DFT results

Crystal & Symmetry & Case & Theory & Remark & Total magnetization of the cell [Bohr magnetons] & Largest atomic spin magnetic moment [Bohr magnetons] \\
\hline
trigonal ordered Si0.5Ge0.5 & P3m1, #156 & P_Si (next to 3 Ge and 1 Si), 1 out of 12 & DFT (PBEsol) & doubtful & 0.482 & 0.024 \\
zinc-blende GaAs & F-43m & Fe substituting for Ga, 1 in 16 & SCAN & - & 5 & 3.554 \\
rhombohedral AlF3 & - & Co_Al, 1 out of 8 & DFT (PBEsol) & - & 4 & 3.135 \\
orthorhombic SnHfO4 & Cmmm, #65 & neutral Vac_Hf, calculated in a cell of 24 atoms & DFT-LDA & doubtful: the moment doesn't fit the electron count, so bands are partly filled on this k-mesh & 3.759 & 0.681 \\
cubic ordered Al0.75Ga0.25N & Pm-3m, #221 & neutral Vac_Al, calculated in a cell of 32 atoms & DFT (PBE) & doubtful: the moment doesn't fit the electron count, so bands are partly filled on this k-mesh & 0.594 & 0.019 \\
monoclinic VPO5 & C2/m, #12 & neutral Va_V, calculated in a cell of 28 atoms & DFT (PBEsol) & - & 1 & 0.211 \\
CuPt-ordered GaP0.5As0.5 & - & neutral Vac_P, calculated in a cell of 28 atoms & DFT (PBEsol) & doubtful: the moment doesn't fit the electron count, so bands are partly filled on this k-mesh & 0.676 & 0.049 \\
tetragonal SrCu2O2 & I41/amd, #141 & N_O, doped with 12.5% nitrogen & TPSS & - & 1 & 0.284 \\
SnHf2SiO8 & Imm2 & neutral Hf vacancy (site 2 of 2), 24-atom cell & r2SCAN meta-GGA & - & 4 & 0.401 \\
GeCrTe3 & - & neutral Te-on-Cr antisite in a sheet, 30-atom cell & DFT (PBEsol) & - & 14 & 2.864 \\
cubic KVH3 & Pm-3m, #221 & Cr_V, 1 out of 8 & mBJ & - & 1 & 3.667 \\
tetragonal MgZn2O3 & I-4m2, #119 & neutral Vac_Mg, -2.4% biaxial strain in the (001) plane, 30-atom supercell & revPBE+D3(BJ) & - & 2 & 0.298 \\